DFT results

An O atom (bonded to 1 In, 1 Ga and 2 Zn; 3.00 Å from the defect) at interstitial H (charge +1; as a hydroxyl; nearest metals Ga at 2.4 Å, Zn at 2.5 Å, In at 2.7 Å, Ga at 2.8 Å and In at 3.1 Å) in amorphous InGaZnO4 was studied in r2SCAN (remark: such values missed their lab check; a learned potential made the glass; the sign means little, as η is near 1), where its ¹⁷O QCC (C_Q) equals -1.32 MHz and its ηQ equals 0.96.

Within one-shot HSE06 on r2SCAN+rVV10 orbitals and geometries, a freestanding (110)-oriented nonpolar Pbcn HfO2 thin film with a thickness of 6 cation layers (indices in the a, b, c = 4.9, 5.7, 5.2 Å setting, adsorbate-free) (remark: not checked against measurements; the k-mesh can miss a band edge) is found to have an ionisation energy (mean of both faces) of 7.53 eV, an electron affinity χ (two-surface average) of 1.50 eV and a theoretical band gap Eg (counting any surface states) of 6.03 eV.

Within r2SCAN molecular dynamics, a primary knock-on silicon atom in Si (Fd-3m, #227) (E_PKA = 11.9 eV, single run, coordination 4 Si, 144-atom box, 0 K, recoil angle ≈3° to [311] and 32° to a PKA-to-neighbor bond vector, impact parameter b = 1.2 Å for Si 2.0 Å ahead) is found to have a PE at 3.76 fs, referenced to the perfect lattice of 0.87 eV, a PE at 5.05 fs, referenced to the perfect lattice of 1.57 eV, a PE at 7.79 fs, referenced to the perfect lattice of 3.47 eV, a PE at 10.92 fs, referenced to the perfect lattice of 5.19 eV, a PE at 16.87 fs, referenced to the perfect lattice of 4.89 eV and a PE at 25.93 fs, referenced to the perfect lattice of 6.02 eV.

The reaction SiMe3(NMe2) → SiMe3* + NMe2* (opening one of the surface's Si-O bonds; SiMe3(NMe2) = (dimethylamino)trimethylsilane) on Cl-covered α-cristobalite SiO2(101) (Cl coverage 4.9 nm⁻²) (surface cell area 1.63 nm², p = 10 Pa) was studied in transition-state theory on rev-vdW-DF2//r2SCAN+rVV10 (remark: this method missed its lab check on sticking probabilities; with estimated vibrations), where its log10 of the surface reaction rate constant relative to the adsorbed state, k in s⁻¹, T = 250 °C equals -18.7.